First-principles data

indium gallium aluminum oxide (InGa2AlO6) (R3)
functional: PBEsol
lattice constant a: 5.078 Å
lattice constant c: 13.64 Å
density: 6.169 g/cm³
mean distance to the nearest neighbour: 1.936 Å
shortest distance from O to its first shell of neighbours: 1.915 Å
longest distance from O to its first shell of neighbours: 2.263 Å

tin zinc selenide (SnZnSe2) (R-3m)
functional: PBEsol
density of states within about 0.2 eV of the Fermi level: 0.159 states/eV per atom
mean Fermi velocity: 6.172 10⁵ m/s

zinc-blende beryllium sulfide
functional: PET-OMAD-S+D3(BJ) (machine-learned potential)
volume: 14 Å³ per atom

PbMgSSe (P3m1)
functional: HSE06@PBE
calculated smallest direct gap: 2.353 eV

Co-Ag-Cu compound Co2AgCu (P2/m)
functional: PBEsol
volume: 12 Å³ per atom

aluminum vanadium selenide (AlVSe4), 2D sheet
functional: PBEsol
work function: 5.5 eV

magnesium cadmium zinc oxide (MgCd2ZnO4) (P3m1), +2.4% biaxial strain in (10-10), no Poisson relaxation
functional: PBEsol
energy relative to the unstrained cell: 11.59 meV/atom
mean in-plane stress, positive in tension: 5.643 GPa

Ag-Cu-Au compound AgCu2Au (P3m1), biaxially strained by +1.2% in the (10-10) plane
functional: r2SCAN
density of states within about 0.2 eV of the Fermi level: 0.274 states/eV per atom
mean Fermi velocity: 11.81 10⁵ m/s

beta-PtO2 (Pnnm), +2.4% biaxial strain in the (001) plane
functional: PET-OMat-S (machine-learned potential)
volume: 11 Å³ per atom

TiMoN2 (P-3m1)
functional: PBEsol
density of states within about 0.2 eV of the Fermi level: 0.278 states/eV per atom
mean Fermi velocity: 3.607 10⁵ m/s

silver cadmium aluminum sulfide (AgCd2AlS4) (Pmn2_1), biaxially strained by +3% in the (001) plane
functional: PBEsol
volume: 23 Å³ per atom

rock-salt SnSe (Fm-3m)
functional: PET-MAD-S 1.6 (machine-learned potential)
shear modulus (Hill average): 25.99 GPa
Young's modulus (Hill average): 66.53 GPa
elastic constant C11: 118.0 GPa
elastic constant C12: 16.65 GPa
elastic constant C44: 16.04 GPa
Poisson's ratio (Hill average): 0.280
expt.: SnSe (Pnma): Young's modulus = 26.4 GPa (ultrasonic pulse echo), Poisson's ratio = 0.37 (ultrasonic pulse echo); SnSe (α, Pnma): shear modulus = 16 GPa

lutetium iridium cobalt carbide (Lu2IrCoC2) (Pmmm)
functional: MACE-MPA-0 (machine-learned potential)
lowest optical phonon at the zone centre (negative if imaginary): 66.84 cm⁻¹

W3VSe4Te4 (P3m1)
functional: rSCAN
remark: doubtful: it includes the strain energy of another functional's geometry
formation energy: -0.4 eV per atom

tin silicide (SnSi5) (Imm2), biaxially strained by -2% in the (001) plane
functional: PBEsol
remark: without LO-TO splitting
highest zone-center phonon frequency: 510 cm⁻¹

indium gallium phosphide (In2GaP3) (Imm2)
functional: PBE+D3(BJ)
remark: doubtful: it includes the strain energy of another functional's geometry
formation energy: -0.3 eV per atom

potassium lanthanum oxide (KLaO2) (R-3m), +3.6% biaxial strain in (10-10), no Poisson relaxation
functional: HSE06@PBE
calculated smallest direct gap: 5.402 eV

rhombohedral bismuth (R-3m), uniaxial [1-100] strain of +1.5%
functional: MACE-MPA-0 (machine-learned potential)
energy relative to the unstrained cell: 0.453 meV/atom
uniaxial stress, positive in tension: 0.277 GPa

niobium tungsten molybdenum selenide (NbW2MoSe8) (Imm2), biaxially strained by +2.25% in the (010) plane
functional: PBE+D3(BJ)
volume: 21 Å³ per atom

alpha-quartz GeO2 (P3221)
functional: HSE06
calculated band gap: 5.5 eV
expt.: band gap = 6.6 eV (hexagonal, quartz type)

HgCd2S2Se (P3m1)
functional: PBE
lowest optical phonon at the zone centre (negative if imaginary): 25.87 cm⁻¹

Pt3PdSiGe3 (Pm), in the PdNi3SiGe3 lattice
functional: PBEsol
mean distance to the nearest neighbour: 2.396 Å
mean distance from the Pt site to its first shell of neighbours: 2.546 Å

Mg3PAs (Cmme)
functional: AM05
mean electron effective mass: 0.11 electron masses

ZnAu2Sb2 (I4/mmm)
functional: PBE
volume: 23 Å³ per atom